Computed values

## LiYNiSi (F-43m)
LDA results
single-crystal elastic constant C44: 48.26 GPa
Poisson's ratio (Hill): 0.292
longitudinal sound velocity v_l (polycrystalline): 5.894 km s⁻¹
polycrystalline transverse sound velocity: 3.194 km s⁻¹
Debye temperature Θ_D from the average sound velocity: 438.2 K

## Fe2 Hf1 Mn2 Si4 Zr1 (C222, orthorhombic)
HSE06 results
computed bandgap: 0.00 eV